At the r²SCAN level, the ZrTa$_2$N(110) surface (No. 129) shows a vacuum work function of 3.99 eV.

According to r²SCAN+rVV10, the (016) surface of Ni4Ge3Si (P21/m) (no spin) has a vacuum work function of 4.64 eV.

At the r²SCAN level, the (120) surface of VWNi2B2 (Pmn21) (no spin) shows a vacuum work function of 4.96 eV.

According to r²SCAN, the Nb$_3$Re$_2$Sn$_2$(001) surface (No. 139) has a vacuum work function of 4.38 eV.

At the r²SCAN level, the Mo$_3$N$_2$(10$\bar{1}$1) surface (No. 194) shows a vacuum work function of 4.69 eV.

According to r²SCAN+rVV10, the B20 CoSi(100) surface (nonmagnetic calculation) has a vacuum work function of 4.62 eV. Experiment gives CoSi (P213) a work function of 4.87 eV (polycrystal).

At the r²SCAN+rVV10 level, the (11-20) surface of NaMoAs2 (P-6m2) shows a vacuum work function of 3.15 eV.

At the r²SCAN+rVV10 level, the Nb$_2$VAl(210) surface (No. 225) shows a vacuum work function of 4.13 eV.